Calculated properties

We ran r2SCAN+rVV10 on CaB12 (space group Fm-3m) and found that its ΔEf is -0.2 eV per atom.
We ran DFT-r2SCAN on Zr6FeGa2 (space group P-62m) and found that its density ρ is 6.88 g/cm³, its decomposition energy (negative if stable) is 40 meV/atom, its cohesive energy (E_coh) is 5.29 eV per atom and its electronic density of states at the Fermi level N(EF) is 0.94 per eV per atom.
We ran DFT-r2SCAN on LaSbO (space group P21/m) and found that its density ρ is 6.42 g/cm³, its decomposition energy (negative if stable) is 6 meV/atom, its cohesive energy (E_coh) is 5.58 eV per atom and its electronic density of states at the Fermi level N(EF) is 0.02 per eV per atom.
We ran DFT-r2SCAN on a (221)-oriented surface of Ba3Ge5 (space group Cmcm) and found that its E_vac − EF is 2.3 eV.
We ran DFT-HSE06 on SmTaO4 (space group C2/c) (remark: 4f levels left out) and found that its theoretical band gap is 5.7 eV. In experiments on it, the optical gap is 3.68 eV (diffuse reflectance).
When HgCd2Te2Se (space group Cmc21) is calculated with r2SCAN+rVV10, the density ρ is 6.46 g/cm³, the decomposition energy (negative if stable) is 35 meV/atom and the cohesive energy (E_coh) is 2.29 eV per atom.
When 1T-HfTe2 (space group P-3m1) is calculated with r2SCAN+rVV10, the energy per unit area required to peel a layer from the bulk is 20.1 meV/Å² and the exfoliation energy per unit area without the van der Waals term is 4.68 meV/Å².
We ran DFT-r2SCAN on Co3Ni9P4 (space group P1) and found that its elastic shear modulus is 66 GPa and its Young's modulus of elasticity is 178 GPa.
When Ti5Te8 (space group C2/m) is calculated with DFT-r2SCAN, the magnetization M is 0.0 Bohr magnetons per atom.
We ran DFT-r2SCAN on ScRhSi2 (space group Pnma) and found that its density ρ is 5.61 g/cm³, its decomposition energy (negative if stable) is -33 meV/atom, its cohesive energy (E_coh) is 5.65 eV per atom and its electronic density of states at the Fermi level N(EF) is 0.17 per eV per atom. When it is measured, the density is 5.62 g/cm³ (ordered YZn3 type, from lattice constants, X-ray diffraction).
When Ag2HgSnTe2S2 (space group C2) is calculated with DFT-r2SCAN, the density ρ is 6.15 g/cm³, the decomposition energy (negative if stable) is 42 meV/atom and the cohesive energy (E_coh) is 2.72 eV per atom.
When a (11-20)-oriented surface of Cs2GeTe3O12 (space group R-3m) is calculated with DFT-r2SCAN, the specific surface energy is 1.1 J/m^2.
We ran an optimally tuned hybrid with spin-orbit coupling on Sr3Ta4O12F2 (space group R-3m) and found that its theoretical band gap is 5.6 eV.
When the neutral O vacancy (V(O)) in minrecordite (CaZn(CO3)2) is calculated with r2SCAN with the RPA's correction, the oxygen vacancy energy E_vac with the random-phase approximation (RPA) correction is 4.76 eV.
We ran DFT-PBEsol on V5Mn4Os (space group P4/mmm) (remark: 61% if the elements aren't told apart) and found that its percentage of total facet area from the dominant form in the equilibrium morphology is 40 %.
We ran BEEF-vdW against the same structure relaxed again on CsCl-type RuSi (compare: structure) and found that its energy above the lower-energy structure in the trial report (BEEF-vdW) is -1 meV/atom.